surface step HfCl4* + SiI3* → HfCl3* + SiClI3* at the Si-terminated (210) surface of HfSi (axes b < c < a) by r²SCAN+rVV10//rev-vdW-DF2 (remark: this method puts whole depositions too far uphill; an adsorbate has partly split; a pose with a barely broken bond is lower) → reaction energy (each species adsorbed separately) 0.82 eV
amorphous HfO2 on amorphous InGa3Zn2O8, Hf atom (bonded to 6 O at 2.01 to 2.25 Å and 1 F at 2.20 Å; bonded to the added F; 0.2 Å into the amorphous HfO2 from the interface) at an O vacancy with added 2 F (charge +2; 1.5 Å into the amorphous HfO2 from the interface) in a stack by HSE06 (remark: one small model of the interface; includes a wider rearrangement of the stack) → intrinsic-atomic-orbital (IAO) charge of Hf (ground state) 1.54 e